Q: What does ωB97X-D3(BJ) give for gaseous AlMe2(CH2SiMe3)⁻ (doublet, anion of: dimethyl(trimethylsilylmethyl)aluminium) (remark: the ion is at best metastable)?
A: The Al Hirshfeld charge is 0.08 e, the net Hirshfeld charge of each methyl (CH3) ligand is -0.33 e, the Hirshfeld charge on the trimethylsilylmethyl ligand is -0.41 e, the Hirshfeld atomic spin population of aluminum is 0.74, the Hirshfeld ρ_s per Me ligand is 0.08 and the Hirshfeld spin population on the trimethylsilylmethyl ligand is 0.09.

Task: estimate the ωB97X-D3(BJ) result for gaseous AlH3(SMe2)⁻ (doublet, in loosely held pieces, anion of: (dimethyl sulfide)trihydridoaluminium).
Answer: Al Hirshfeld charge 0.15 e and Hirshfeld atomic spin population of aluminum 0.00

Q: What does ωB97X-D3(BJ) give for gaseous AlCl3(C2H4)⁺ (doublet, in loosely held pieces, cation of: trichloro(ethylene)aluminium) (remark: DFT may falsely share the charge between the ion's pieces)?
A: The Al Hirshfeld charge is 0.61 e, the minimum Hirshfeld charge on a single Cl atom is -0.12 e, the highest Hirshfeld charge on any Cl atom is 0.03 e, the Hirshfeld atomic spin population of aluminum is 0.01, the lowest Hirshfeld spin population among the chlorine atoms is 0.00 and the maximum Hirshfeld spin population on a single Cl atom is 0.24.

Q: What does ωB97X-D3(BJ) give for gaseous Al(CH2tBu)Cl2⁻ (doublet, anion of: dichloro(neopentyl)aluminium)?
A: The Al Hirshfeld charge is 0.12 e, the Hirshfeld charge on the neopentyl ligand is -0.38 e, the per-atom Cl Hirshfeld charge is -0.37 e, the Hirshfeld atomic spin population of aluminum is 0.71, the Hirshfeld spin population on the neopentyl ligand is 0.16 and the unpaired spin population on each chlorine from Hirshfeld analysis is 0.07.

Q: What does ωB97X-D3(BJ) give for gaseous Al(iPr) (name: isopropylaluminium)?
A: The Al Hirshfeld charge is 0.24 e and the net Hirshfeld charge on the isopropyl fragment is -0.24 e.

Q: What does ωB97X-D3(BJ) give for gaseous AlH2(OH2) (name: aquadihydridoaluminium)?
A: The Al Hirshfeld charge is 0.12 e, the Hirshfeld partial charge of each terminal H ligand at the Al center is -0.19 e, the Hirshfeld charge on the aqua ligand is 0.26 e, the Hirshfeld atomic spin population of aluminum is 0.84, the Hirshfeld spin population of each monatomic H ligand on the central Al is 0.06 and the Hirshfeld spin population on the aqua ligand is 0.04.

Task: estimate the ωB97X-D3(BJ) result for gaseous AlMe2(acac)⁺ (doublet, cation of: (acetylacetonato)dimethylaluminium).
Answer: Al Hirshfeld charge 0.62 e, least positive Hirshfeld charge on one methyl ligand -0.05 e, most positive sum of stockholder (Hirshfeld) atomic charges over one methyl ligand 0.25 e, sum of Hirshfeld atomic charges over the acetylacetonate ligand 0.17 e, Hirshfeld atomic spin population of aluminum 0.11 and lowest Hirshfeld spin population among the CH3 ligands 0.12

Q: What does ωB97X-D3(BJ) give for gaseous Al(NEtMe)3⁻ (doublet, anion of: tris(ethylmethylamido)aluminium) (remark: the ion is at best metastable)?
A: The Al Hirshfeld charge is 0.21 e, the Hirshfeld charge on each ethylmethylamido ligand is -0.41 e, the Hirshfeld atomic spin population of aluminum is 0.69 and the Hirshfeld spin population on each ethylmethylamido ligand is 0.11.

Q: What does ωB97X-D3(BJ) give for gaseous AlOI⁺ (doublet, cation of: iodooxoaluminium)?
A: The Al Hirshfeld charge is 0.93 e, the O Hirshfeld charge is -0.15 e, the I Hirshfeld charge is 0.22 e, the Hirshfeld atomic spin population of aluminum is 0.07, the Hirshfeld atomic spin population of oxygen is 0.93 and the Hirshfeld atomic spin population of iodine is 0.00.

Task: estimate the ωB97X-D3(BJ) result for gaseous AlCl2(SH) (name: dichloro(sulfanyl)aluminium).
Answer: Al Hirshfeld charge 0.50 e, per-atom Cl Hirshfeld charge -0.19 e and SH group Hirshfeld charge -0.12 e

Q: What does ωB97X-D3(BJ) give for gaseous AlH2(NMe3) (name: dihydrido(trimethylamine)aluminium)?
A: The Al Hirshfeld charge is 0.08 e, the Hirshfeld partial charge of each terminal H ligand at the Al center is -0.19 e, the Hirshfeld charge on the trimethylamine ligand is 0.31 e, the Hirshfeld atomic spin population of aluminum is 0.79, the Hirshfeld spin population of each monatomic H ligand on the central Al is 0.05 and the Hirshfeld spin population on the trimethylamine ligand is 0.1.

Task: estimate the ωB97X-D3(BJ) result for gaseous AlH(NMe2)2⁺ (doublet, cation of: bis(dimethylamido)hydridoaluminium).
Answer: Al Hirshfeld charge 0.64 e, Hirshfeld charge on the terminal H atom bonded to the central Al -0.11 e, lowest net charge (Hirshfeld) on an individual dimethylamide ligand -0.02 e, most positive Hirshfeld (stockholder) charge on a coordinated N(CH₃)₂ group 0.49 e, Hirshfeld atomic spin population of aluminum 0.03 and Hirshfeld atomic spin population of the lone hydrogen atom on the central aluminum 0.00